DFT results

In2CS (R3m) by PBEsol => lattice constant a 3.795 Å, lattice constant c 19.82 Å, density 5.515 g/cm³, mean distance to the nearest neighbour 2.269 Å, shortest distance from C to its first shell of neighbours 2.151 Å, longest distance from C to its first shell of neighbours 2.230 Å
K₂GdCdSb₂ (Pmc2₁, #26) by PBE+U => lattice constant a 4.979 Å, lattice constant b 10.03 Å, lattice constant c 7.746 Å